CaMgCuGe2 in I-4m2 was studied in DFT-r2SCAN, where its mean interband ε2 from 800 to 2500 nm equals 8.9.

Within DFT-r2SCAN, Zr2RhZn2In6 in P4/mmm is found to have a mean interband ε2 from 800 to 2500 nm of 24.

YbRuIrSi₂ in I4̄m2 was studied in DFT-r2SCAN, where its mean interband ε2 from 800 to 2500 nm equals 26.

Within DFT-r2SCAN, TiMn₂B₂ in I4/mmm is found to have a mean interband ε2 from 800 to 2500 nm of 38.

Zr₂AlSn in P2₁/m was studied in DFT-r2SCAN, where its mean interband ε2 from 800 to 2500 nm equals 23.

TiNi₂Pt in Cmcm was studied in DFT-r2SCAN, where its mean interband ε2 from 800 to 2500 nm equals 42.

Within DFT-r2SCAN, La₃IrSn₃Ge₂ in P6̄2m is found to have a mean interband ε2 from 800 to 2500 nm of 35.

Within DFT-r2SCAN, HfFeIr in Imma is found to have a mean interband ε2 from 800 to 2500 nm of 33.

Within r2SCAN+rVV10, Th₂Ga₂Te in R3̄m is found to have a mean interband ε2 from 800 to 2500 nm of 25.

Within DFT-r2SCAN, Y₆RuZn₅ in Cmmm is found to have a mean interband ε2 from 800 to 2500 nm of 27.

UOs₃B₂ in P6/mmm was studied in DFT-r2SCAN, where its mean interband ε2 from 800 to 2500 nm equals 39.

Within DFT-r2SCAN, HfMoN₂ in Pnma is found to have a mean interband ε2 from 800 to 2500 nm of 18.